Calculated properties

| crystal | system | method | remark | Gibbs energy change under standard-state conditions at 25 °C [kJ mol⁻¹] |
|---|---|---|---|---|
| aqueous conversion of [Ta(HPO4)(H2PO4)(OH)3]⁻ (distorted octahedral, singlet, ligand bound by 3 phosphoryl O, protonated at phosphoryl O ×3) to [Ta(H2PO4)2(OH)4]⁻ (octahedral, singlet, ligand bound by 2 phosphoryl O, protonated at phosphoryl O ×4) | balanced by liquid water; ligand, in any protonation state: phosphate | ωB97M-V/SMD//B3LYP-D4 with no outer waters | not checked against measurements | 14.6 |
| the aqueous conversion of [CeF3(H2O)4] (pentagonal bipyramidal, doublet) to [CeF3(H2O)3] (octahedral, doublet) | balanced by liquid water | ωB97M-V/SMD//B3LYP-D4 with 12 explicit outer waters and a learned potential's vibrations | not checked against measurements; unsure by about 10 kJ/mol | 18.0 |
| the aqueous conversion of [La(C2H7O7P2)(H2O)7]²⁺ (capped square antiprismatic, singlet, ligand bound by 2 phosphoryl O, protonated at alcohol O and phosphoryl O ×3) to [La(C2H7O7P2)(H2O)8]²⁺ (capped square antiprismatic, singlet, ligand bound by 1 phosphoryl O, protonated at alcohol O and phosphoryl O ×3) | balanced by liquid water; ligand, in any protonation state: 1-hydroxyethane-1,1-diphosphonate | ωB97M-V/SMD//B3LYP-D4 with no outer waters | not checked against measurements | 21.8 |
| aqueous conversion of [Sc(C6H4O2)(OH)(H2O)3] (distorted octahedral, singlet, ligand bound by 2 phenolic O) to [Sc(C6H4O2)(OH)(H2O)4] (pentagonal bipyramidal, singlet, ligand bound by 2 phenolic O) | balanced by liquid water; ligand, in any protonation state: catecholate | LC-ωPBE-D3(BJ)/SMD//B3LYP-D4 with no outer waters | not checked against measurements | 20.5 |